Simulation summary

| compound | symmetry | case | theory | result |
|---|---|---|---|---|
| Cu₂Sb | P4/nmm, tetragonal | neutral point defect V_Cu (12-fold site), 24-atom simulation cell, Sb-rich chemical potentials | r2SCAN meta-GGA | formation energy 0.4 eV |
| InBAs₂(11-20) slab | P3m1, trigonal | 5.6 Å thick layer | GGA-PBEsol | surface energy 0.3 J/m2 |
| ScSnGeSbS₅ | P3m1, trigonal | - | rVV10 | formation energy -0.9 eV/atom |
| W2Mo | P-3m1 | neutral W vacancy, 27-atom cell, Mo-rich | GGA-PBE | formation energy 3.1 eV |
| CuPt-ordered InGaP₂ | R3m, rhombohedral | - | r2SCAN meta-GGA | shear modulus (Hill average) 42.74 GPa; Young's modulus (Hill average) 107.8 GPa; elastic constant C11 137.0 GPa; elastic constant C12 45.62 GPa; elastic constant C13 39.55 GPa; elastic constant C33 156.2 GPa |
| Ge₂SiP₃ | Cm, monoclinic | sheet, 2L | PBE+D3(BJ) | ionization energy 5.0 eV |
| YNi₂Ge₂(100) slab | I4/mmm, tetragonal | 6.1 Å thick layer | GGA-PBE | density of states within about 0.2 eV of the Fermi level 0.684 states/eV per atom |
| GaZnInO₄ | R3m, rhombohedral | point defect N_O (next to 1 Ga and 3 In), 1 of 16 replaced | MACE-MPA-0 (machine-learned potential) | substitution energy 4.1 eV |